Simulation summary

When one added water molecule (whole or as two hydroxyls) in amorphous In-Ga-Zn oxide (In:Ga:Zn = 1:3:2) (at a site beside a void where it rests at charge 0 as two hydroxyls, with O bonded to Zn at 2.03 Å, Zn at 2.07 Å, In at 2.17 Å, and O bonded to Zn at 1.98 Å, Ga at 2.03 Å) is calculated with HISS (remark: a learned potential made the glass; not checked against measurements, and a related check on crystals missed; one site in one model; includes a lasting rearrangement of the glass), the energy as two hydroxyls less that as the whole molecule is -0.31 eV.

When one absorbed water molecule (undissociated or split into a hydroxyl pair) in amorphous InGaZnO4 at a reduced mass density of 4.75 g/cm³ (at a site beside a void where it rests at charge 0 as two hydroxyls, with O bonded to In at 2.08 Å, In at 2.10 Å, and O bonded to In at 2.03 Å) is calculated with DD-PBE0 (remark: a learned potential made the glass; not checked against measurements, and a related check on crystals missed; one site in one model), the energy as two hydroxyls less that as the whole molecule is -0.55 eV.